First-principles data

When a trigonal HgSeTeZn(11-20) slab (#156) (10.8 Å thick film) is calculated with Stillinger-Weber (force field), the surface energy γ is 0.6 J/m2.
We ran PBEsol on the (110) surface of InN (F-43m) (10.7 Å film) (remark: doubtful: it includes the strain energy of another functional's geometry) and found that its surface energy γ is 1.4 J/m2.
We ran r²SCAN+D3(BJ) on the (11-20) surface of In3Ga2P3As2 (R3m) (6.1 Å film) (remark: doubtful: it includes the strain energy of another functional's geometry) and found that its surface energy γ is 0.8 J/m2.
When the (100) surface of WHfO4 (Pmn21) (6.1 Å film) is calculated with PET-MAD-S 1.6 (machine-learned potential), the surface energy γ is 1.2 J/m2.
When an orthorhombic AlCuPt(0 1 0) slab (#46) (13.1 Å thick film) is calculated with PBE, the surface energy γ is 1.1 J/m2.
We ran PBEsol on the (010) surface of Ti2SiGe (Cmmm) (8.6 Å film) and found that its surface energy γ is 1.2 J/m2.
When the (110) surface of ZnO (F-43m) (9.8 Å film) is calculated with Tersoff (force field), the surface energy γ is 0.6 J/m2.
We ran PBE on a rutile-type O2Ru(1 0 0) slab (8.9 Å thick film) and found that its surface energy γ is 1.4 J/m2.
When the (001) surface of fcc La (Fm-3m) (7.7 Å film) is calculated with r²SCAN, the surface energy γ is 0.7 J/m2.
When a trigonal Al3Pt2(10-10) slab (#164) (10.9 Å thick film) is calculated with PBEsol, the surface energy γ is 2.1 J/m2.
We ran PBE on a rhombohedral AuInTe2(11-20) slab (#160) (4.6 Å thick film) and found that its surface energy γ is 0.1 J/m2.
When a rhombohedral AlN2Sc(11-20) slab (#166) (7.6 Å thick film) is calculated with BLYP (remark: doubtful: it includes the strain energy of another functional's geometry), the surface energy γ is 2.5 J/m2.